When the Re₃TaZr₂ (011̄5) surface (R3̄m, No. 166) is calculated with r²SCAN, the vacuum work function is 4.24 eV.
When Co₇Si₄Ti₄ (C2/c, No. 15) is calculated with r²SCAN, the ρ is 6.59 g/cm³, the signed distance to the hull of all other phases (positive above) is 23 meV/atom, the atomization energy per atom is 5.38 eV atom⁻¹ and the N(E_F) is 0.30 per eV per atom.
When HfSe₄Sr₂ (Pbca, No. 61) is calculated with r2SCAN+rVV10, the theoretical energy band gap is 1.46 eV.
We ran r²SCAN on NiPt (R3̄m, No. 166) and found that its magnetic moment is 0.55 Bohr magnetons per atom. In the lab, NiPt (disordered, Fm-3m) shows a saturation moment per atom of 0.25 μB (disordered, vibrating sample magnetometer).
When the (100) surface of AgAlSnSe4 (I-4) is calculated with r²SCAN, the specific surface energy is 0.55 J m-2.
We ran r²SCAN on Bi₇CaO₃₂V₈ (P1, No. 1) and found that its volume per atom is 13.2 Å^3/atom.
We ran r2SCAN+rVV10 on the FHSeSi (010) surface (Pm, No. 6) and found that its specific surface energy is 0.28 J m-2.
When the AuGa₃Ni₄ (221) surface (Cmmm, No. 65) (slab: large) is calculated with r²SCAN, the E_ads(H) from r2SCAN is -0.45 eV, the E_ads(Cl) from r2SCAN is -0.92 eV and the r2SCAN adsorption energy of H relative to that of Cl is 0.46 eV.